First-principles data

## Na5Al2 (space group R-3m, #166)
HSE06 results
density of states within about 0.2 eV of the Fermi level: 0.404 states/eV per atom
shear modulus (Hill average): 7.60 GPa
Young's modulus (Hill average): 19.82 GPa
elastic constant C11: 35.86 GPa
elastic constant C12: 8.43 GPa
elastic constant C13: 3.85 GPa

## CaPd2Ag4 (space group I4/mmm, #139)
PBEsol results
remark: without LO-TO splitting
highest zone-center phonon: 229 cm-1

## LiLa2TaS4O2 (space group P1, #1)
PBEsol results
volume: 19.5 Å³/atom

## K3RbBeAs2 (space group R3m)
mTASK results
remark: doubtful
hole mass (harmonic mean over directions): 4.966 m_e

## BaPdRhGe2 (space group I-4m2, #119)
r²SCAN results
resistivity at 300 K: 49.9 μΩ cm

## In2YSi2 (space group I4/mmm, #139), cell parameters taken from Mg2YSi2
PBEsol results
resistivity times mean free path, ρλ (along c): 5.659 10⁻¹⁶ Ω m²

## tungsten diboride (space group R-3m, #166)
HSE06 results
remark: without LO-TO splitting
highest zone-center phonon: 929 cm-1

## TaMo2N (space group Cmmm, #65)
r²SCAN results
density of states within about 0.2 eV of the Fermi level: 0.571 states/eV per atom
mean Fermi velocity: 4.389 10⁵ m/s

## CaGd2InS (space group P4/mmm, #123)
MS0 results
remark: not the ground state
formation energy: -0.91 eV/atom

## aluminum arsenate (space group Cmmm, #65)
PBEsol results
hole mass (harmonic mean over directions): 1.246 m_e
shear modulus (Hill average): 147.9 GPa
Young's modulus (Hill average): 363.2 GPa
Poisson's ratio (Hill average): 0.228
longitudinal speed of sound in a polycrystal: 9.075 km/s

## VMoSe3Te (space group P3m1)
r2SCAN+rVV10 results
volume: 21.8 Å³/atom

## Mg2ZnCd3Se4Te2 (space group P1)
PET-OMAD-S (machine-learned potential) results
formation energy: -0.70 eV/atom